Simulation summary

At the DFT-PBEsol level, orthorhombic KLiCu2Cl4 (I222) shows a bulk modulus of 14 GPa. According to HSE06+D3, a freestanding sheet of orthorhombic SiTe (Cmc2_1) (3L) has a computed band gap of 1.11 eV. Experiment gives bulk SiTe (amorphous) an optical gap of 1.24 eV (mobility edge to mobility edge transition, pump-probe reflectivity). At the r²SCAN+rVV10 level, Au replacing Si in orthorhombic Ir2Si (Pnma) (site fraction 1/8) shows a density of states within about 0.4 eV of the Fermi level of 0.505 states/eV per atom. According to r²SCAN+D3(BJ), a neutral single vacancy (site 2 of 2) in orthorhombic I (Cmcm) (vs. pure elements, 32 atoms/cell) has a defect formation energy of 1.00 eV. According to DFT-PBEsol, orthorhombic V3WRu2 (Cmmm) has a bulk modulus of 273 GPa. At the SCAN+rVV10 level, a neutral Pt-on-Au antisite in tetragonal Ca2PtAuN (P4/mmm) (supercell of 30 atoms) shows a density of states within about 0.4 eV of the Fermi level of 0.390 states/eV per atom. According to DFT-PBEsol, orthorhombic LaCrS3(0 0 1) (Pnma) (6.5 Å thin film) has a largest spin moment on one atom of 2.773 μB. At the DFT-HSE06 level, a neutral vanadium vacancy in tetragonal VPd5Au2 (I4/mmm) (vs. pure elements, 32 atoms/cell) (remark: doubtful: it includes the strain energy of another functional's geometry) shows a defect formation energy of 2.18 eV. At the rMS-RPBEl level, orthorhombic Ga3AlP2As2 (Fmm2) shows a computed widest gap near the Fermi level of 1.460 eV and a computed gap between filled and empty levels of 1.460 eV. At the HSEsol level, the (11-20) surface of Ge4S2SeTe (R3m) (7.8 Å film) shows a computed band gap of 1.50 eV. At the DFT-r2SCAN level, a neutral Cs vacancy (next to 6 F) in cubic Cs4HF3 (Pm-3m) (vs. pure elements, 32 atoms/cell) shows a defect formation energy of 3.68 eV. According to PET-OMat-S (machine-learned potential), cubic ScIrCoIn(1 1 0) (F-43m) (8.9 Å thin film) has a surface energy of 1.44 J/m².